First-principles data

[r2SCAN meta-GGA] In₂GeSiO₇ [#8], +3% biaxial strain in the (001) plane: theoretical band gap = 2.84 eV
[HSE06@PBE] TaNbO₅ [#25], +1.12% shear strain between [100] and [001]: theoretical band gap = 3.94 eV
[HSE06@PBE] hexagonal BN, -1.5% uniaxial strain along [1-100]: theoretical band gap = 4.85 eV; vs experiment: unstrained BN (hexagonal, P63/mmc): band gap = 6.4 eV (approximate)
[PBE0@PBE] ordered Ga₀.₃₇₅Al₀.₆₂₅As [#156], +2.4% biaxial strain in the (11-20) plane: theoretical band gap = 2.00 eV